Simulation summary

CCSD(T)//PBE0-D3(BJ) gives the gas-phase reaction Fe(C6H6)(dmbd) → Fe(C6H6) + dmbd (dmbd: 2,3-dimethylbutadiene) (remark: not checked against measurements; a large T1 diagnostic; the program warned about an electronic state) a bond dissociation enthalpy at 298 K of 297.6 kJ/mol. CCSD(T)//PBE0-D3(BJ) predicts that the gas-phase reaction Ni(OAc)2 → Ni(OAc) + OAc (remark: not checked against measurements; a ground state's spin is unsure; a large T1 diagnostic; the program warned about an electronic state) has a bond dissociation enthalpy at 298 K of 425.6 kJ/mol.